Simulation summary

crystal & system & theory & remark & ground-state Bader charge of Hf [e] & final-state Bader charge of Hf, including the core-hole charge [e] & gain in QTAIM electron population of the adsorbate due to the core hole (exaggerates the charge transfer) \\
\hline
monoclinic HfO$_{2}$($\bar{1}$11) hydroxylated to 2.3 bridged and 2.3 terminal OH groups/nm² & Hf atom (bonded to 4 I, and to O of the surface) of intact adsorbed HfI4, coverage 0.76 per nm² & r2SCAN on r2SCAN+rVV10 geometries & at best metastable, as a reacted form is lower; a bond of the surface opens & 2.17 & 2.00 & 0.32 \\